Simulation summary

Calculations on TiO in Fm-3m with r2SCAN yield a magnetization M of 0.00 Bohr magnetons per atom. With r2SCAN, we obtain for BCaSi in Immm a magnetization M of 0.00 Bohr magnetons per atom.